Simulation summary

## NiPtSi₂ (space group Pmc2₁), -0.75% biaxial strain in the (001) plane
PET-OMat-S (machine-learned potential) results
cell volume per atom: 13.6 Å3/atom